DFT results

HSE06 (partly with r2SCAN force constants) + Boltzmann transport (3- and 4-phonon and isotope scattering) predicts that 4H-silicon carbide (4H polytype) (remark: not checked against measurements) has a lattice thermal conductivity perpendicular to the c axis at 300 K of 505 W/m-K and a lattice thermal conductivity along the c axis at 300 K of 404 W/m-K. Measurements on SiC (P63mc) find a thermal conductivity of 345 W/(m K) (4H, single crystal, along c, 300 K, semi-insulating).